First-principles data

At the r²SCAN level, Ca2ZnGa3 (space group Cm) shows an electric field gradient V_zz at Zn of 3.43 ×10²¹ V/m², a Zn quadrupolar asymmetry parameter η_Q of 0.16, a Zn quadrupolar coupling magnitude of 10.1 MHz and a frequency of the uppermost Zn NQR line of 3.02 MHz.

According to r²SCAN, Ti₅Pd₅Pt₂ (space group C2/m) has an interband contribution to ε_2 at 3 eV of 21 and an interband contribution to ε_2 at 5 eV of 9.5.

According to r²SCAN, La4Cu2ZnMoO12 (space group C2/m) has a magnetic moment of 0.00 μB per atom.

According to r2SCAN+rVV10, Cu2SnI4 (space group C2/m) has a CBM effective mass of 0.49 mₑ.

At the r²SCAN level, Na6Pb3P4S16 (space group R3m) shows a bulk elastic modulus of 25 GPa.

According to r2SCAN+rVV10, Rb₂Ag₂SrI₆ (space group C2/m) has an electric field gradient V_zz at Sr of 2.09 ×10²¹ V/m², a Sr quadrupolar asymmetry parameter η_Q of 0.92, a Sr quadrupolar coupling magnitude of 15.4 MHz and a frequency of the uppermost Sr NQR line of 2.39 MHz.

According to r²SCAN, Ti₃Se (space group Cmcm) has a C11 of 220 GPa, a C12 of 63.6 GPa, a C13 of 111 GPa, a C22 of 248 GPa, a C23 of 94.4 GPa and a C33 of 213 GPa.

According to r²SCAN, NiAu4Zn3 (space group P4/mmm) has a DOS(E_F) (with SOC) of 0.36 per eV per atom.

At the r2SCAN+rVV10 level, Tl₂GeTeO₆ (space group R3) shows an energy offset between the first and second valence bands of 1.83 eV.

At the r2SCAN shifted to the HSE06 gap level, LiAmW₂O₈ (space group P2/c) shows a refractive index for 589 nm light polarised parallel to the b-axis of 2.04, a refractive index at 589 nm nearly normal to the bc plane of 2.05 and a n (λ = 589 nm, E at 4° to c) of 2.18.

At the r2SCAN+rVV10 shifted to the HSE06 gap level, Rb3Ca2Br2Cl5 (space group I4/mmm) shows an index of refraction at 589 nm for light polarized perpendicular to the c-axis of 1.65 and a RI at 589 nm (along c) of 1.67.

At the r²SCAN level, Mo8P5 (space group Pm) shows a volume-normalized absorption cross section of a small nanosphere in water (400–700 nm) of 10 μm²/μm³ and a volume-normalized absorption cross section of a small nanosphere in water (700–1350 nm) of 4.0 μm²/μm³.